{"formula": "rhombohedral Mo2ZnGa7", "sg": "#166", "xc": "r2SCAN", "volume per atom [Å³/atom]": 20}
{"formula": "orthorhombic KAgF3", "sg": "#62", "xc": "HSE06", "calculated band-gap energy [eV]": 2.4}